Simulation summary

When Ti₃Rh₄In (Pmma, #51) is calculated with DFT-r2SCAN, the small-sphere absorption in water over the 400–700 nm range is 8.6 μm²/μm³ and the small-sphere absorption in water over the 700–1350 nm range is 5.7 μm²/μm³. When Ac₂Ir₅B₄ (Fmmm, #69) is calculated with DFT-r2SCAN, the small-sphere absorption in water over the 400–700 nm range is 13 μm²/μm³ and the small-sphere absorption in water over the 700–1350 nm range is 3.7 μm²/μm³. When LaYRhGe (Amm2) is calculated with DFT-r2SCAN, the small-sphere absorption in water over the 400–700 nm range is 15 μm²/μm³ and the small-sphere absorption in water over the 700–1350 nm range is 5.3 μm²/μm³. We ran DFT-r2SCAN on YIrPO (P4/nmm) and found that its small-sphere absorption in water over the 400–700 nm range is 11 μm²/μm³ and its small-sphere absorption in water over the 700–1350 nm range is 8.4 μm²/μm³.